PBEsol ΔSCF on r²SCAN+rVV10 geometries predicts that a Br atom (in Br3Hf; bonded to Hf; accepting an H bond from O; one of 3 alike) of the adsorbed product of the step O-H* + HfBr4 → O-HfBr3* + HBr on hydroxylated α-cristobalite SiO2(101) (single silanols, 4.9 OH/nm²) (coverage = 0.61/nm2) (remark: not checked against measurements; the product may have lower forms) has a Br 3d5/2 core-level shift with respect to Hf-bound Br in gaseous HfBr4 of -1.17 eV.
DD-PBE0 gives a single O2 molecule in an interstitial position in amorphous 1:1 Ga-Zn oxide (for EF at the CB minimum and a reservoir of O2 gas, at the edge of a void where it settles at charge 0 as triplet O2 with a 2.46 Å O–Zn bond, the remaining O having zero metal coordination) (remark: a learned potential made the glass; not checked against measurements, and a related check on crystals missed; without dispersion; one site in one model) a formation energy in charge state 0 of 0.78 eV, a formation energy in charge state -1 of -0.42 eV and a formation energy in charge state -2 of -1.86 eV.
transition-state theory on optB88-vdW//r²SCAN+rVV10 gives the reaction CoCp2 → C10H9Co* + H* (by C-H scission; CoCp2 = bis(cyclopentadienyl)cobalt) at a full inhibitor layer of (dimethylamino)trimethylsilane (bound by SiMe3(NMe2) → SiC5H14N* + ½ H2; 2.0 per nm²) on bare Co(0001) (1.47 nm² cell, gas at 10 Pa) (remark: not checked against measurements; the inhibitors move aside, over an unknown barrier; with estimated vibrations) a log10 of the reaction probability per impingement at T = 250 °C of -1.1.
RPBE//rev-vdW-DF2 predicts that the (10-11) face of TaSi2 (P6_422, hexagonal) (outer planes as cut: Si/Si/Si/Si at depths of 0.0/0.6/0.7/1.3 Å) (remark: not checked against measurements) has a surface energy γ (at mid-range chemical potentials) of 1.87 J/m2.
HSE06 at r²SCAN's lattice predicts that the complex formed by a Ca-on-Ga substitution and the H interstitial in hexagonal GaN (Cs geometry, charge q = 0) has a bond length r(H–N) in the defect centre of 1.017 Å and a H...N separation between the hydrogen of the defect and the closest acceptor it points towards of 2.171 Å.
DFT-r2SCAN gives O vacancy with added N near the amorphous Al2O3/amorphous InGaZn4O7 interface (0.2 Å into the a-Al2O3 from interface 1) (remark: one site in one model; a nearby site is lower; a lower state of another sort isn't counted; a lower structure may be missing; not checked against measurements) a ΔE of the passivation reaction with N2 molecules as reference, EF = midgap of a-InGaZn4O7 (ΔE < 0 exothermic) of 1.56 eV and a reaction energy of passivation by NH3 with release of 3/2 H2, Fermi level at midgap of amorphous InGaZn4O7 (negative = exothermic) of 2.55 eV.
RPBE//rev-vdW-DF2 predicts that loss of one Cl from SiCl2OC(CH3)(CHC(CH3)(O))* to form SiClOC(CH3)(CHC(CH3)(O))* and Cl* on mixed Co/Si-terminated CoSi(100) (remark: not checked against measurements) has a reaction energy E_rxn, non-interacting separate adsorbates of 0.52 eV.
DFT-HSE06 predicts that the H interstitial in cubic diamond (C) (remark: not checked against measurements) has a zero-phonon line for electron capture in charge state +1 of 3.75 eV, a relaxation energy E_rel (electron capture, initial charge +1) of 1.29 eV, a mean phonon energy ħω for electron capture at q = +1 of 108 meV, a HR factor S, lower limit (e⁻ capture, charge state +1) of 11.9, a classical activation energy for non-radiative electron capture by a centre of charge +1 of 1.18 eV and a luminescence peak if a centre of charge +1 captures an electron radiatively of 2.47 eV.